4H-silicon carbide, interstitial Ag atom, ground-state configuration along the migration path
functional: DFT-r2SCAN
remark: a rival form or path lies close; not checked against measurements
charge-state +1 relaxation volume, Fermi level pinned to the valence band edge: 19.1 Å^3
charge-state +1 relaxation volume, Fermi level pinned to the conduction band edge: 19.4 Å^3

Al$_2$O$_3$ (amorphous, F coverage 7.2 nm⁻²), etch step HCl(g) → Cl (on 1 Al) + H (on 1 O) (HCl splitting its H-Cl bond, starting over Al and O), simulation box with 1.11 nm² in-plane area
functional: r2SCAN+rVV10
remark: one patch of a glass that a learned potential made; the surface is metastable, as it has a lower form
chlorine–hydrogen separation in the transition state for the bond that breaks: 1.45 Å
TS imag. freq. (lower limit): 509 1/cm

Al substituting for Ni at the NiAl(110)/Si-terminated 3C-SiC(111) coincidence interface, Ni-site antisite (0.4 Å from the interface plane, one per 1.16 nm²), 10:14 commensurate cells, misorientation 10.9°, SiC strains 1.4% and -0.6%
functional: DFT-r2SCAN
remark: not checked against measurements; an idealized interface, with no sites tried inside the SiC
bulk-to-segregation-site energy difference for the solute, substitutional in bulk NiAl as reference (negative = exothermic segregation): -0.51 eV

substitutional Mo at the Ti site 4.7 Å below the Si-terminated C54-TiSi$_2$(111) surface, axes chosen so that a < b < c
functional: rev-vdW-DF2
remark: this method missed its lab check on pure metals; the clean surface is partly reconstructed
Mo_Ti defect formation energy with chemical potentials from solid Mo and solid Ti: 0.39 eV

Sc_Al–O_N pair at the 180° (21-30) domain wall in wurtzite AlN, IDB* inversion domain boundary, kinks every 2½ unit cells, wall step by motion of these kinks, defect charge +1, positions (0.333, 0.667, 0) and (0.333, 0.667, 0.5) in units of the nonpolar parent's lattice vectors, 1 defect per 82 Å² of wall
functional: HSE06 on r2SCAN+rVV10 geometries
remark: not checked against measurements
activation energy for motion of an equal area of pristine domain wall: 1.011 eV

clean β-Si$_3$N$_4$(0001) surface, band of the antisymmetric Si-N stretch of N bonded to Hf and two Si (3 modes per cell) at the reacting site after the step HfCl4 → HfCl3* + Cl*, computational cell 1.5 nm² in area
functional: r2SCAN+rVV10
remark: the product may have lower forms
mean length of the bonds involved in the stretch: 1.720 Å
Cartesian IFC between the bonded atoms in the bond direction: 17.4 eV/Å²
proportion of the band due to the named motion: 70 %

Si dangling bond (three O back bonds) near the interface of SiO$_2$ with the polar faces of 4H-SiC, 4.6 Å into the amorphous SiO2 from interface 1, the Si face, (0001), of 4H-SiC against SiO2, total charge 0, reaction: Si• + HF → Si-F + H
functional: r2SCAN + transition-state theory with a kT/h prefactor
remark: one path at one site in one model; the released atom ends up bonded, not free; an end point may not be fully relaxed; more than one step, with one saddle converged; the reactants have a lower arrangement; not checked against measurements
log10 k$_f$ (k$_f$ in s⁻¹, ZPE-corrected) at 125 °C: 4.6
log10 k$_f$ (k$_f$ in s⁻¹, ZPE-corrected) at 400 °C: 8.2

CH$_2$-bridged OSG (SiCOH) with CH$_2$ at 25% of the bridging sites (modeled as Si$_{32}$C$_{16}$O$_{48}$H$_{32}$), one HF molecule
functional: r2SCAN on r2SCAN+rVV10 geometries
remark: not checked against measurements; the glass is a bond-switching model
solution energy at the most stable site (relative to the free gas, negative if bound, median of 5 cells): -0.47 eV